DFT results

Compound, Symmetry, Case, Theory, Remark, Surface energy per unit area [J m-2]
tetragonal Ti2Ru3Al(110) surface, P4/mmm, slab thickness = 8.6 Å, r2SCAN meta-GGA, -, 2.70
orthorhombic CdTe(010) surface, Pbca, slab thickness = 9.2 Å, PET-OMat-S+D3(BJ) (machine-learned potential), -, 0.26
orthorhombic MgZn2S3(100) surface, Cmc21, slab thickness = 5.8 Å, LAK, doubtful: it includes the strain energy of another functional's geometry, 0.56
orthorhombic Mg2Y3Au2AgIn(110) surface, Amm2, slab thickness = 7.7 Å, r2SCAN meta-GGA, -, 1.25
B2 HfRu(110) surface, -, slab thickness = 13.6 Å, DFT (PBEsol), -, 2.57
hexagonal Hf3IrAl3Si2(10-10) surface, P-62m, slab thickness = 11.3 Å, optB88-vdW, doubtful: it includes the strain energy of another functional's geometry, 1.53
B2 ScCo(110) surface, -, slab thickness = 8.7 Å, PET-OMat-S+D3(BJ) (machine-learned potential), -, 2.15
ZrAg4, I4/m, "(110) surface, 9.2 Å film", HSE06 hybrid DFT, doubtful: it includes the strain energy of another functional's geometry, 1.21